Calculated properties

DFT (r2SCAN) run on lithium scandium tetrafluoride (LiScF4) (Pbcn, No. 60), (021) surface finished: surface energy = 0.58 J m-2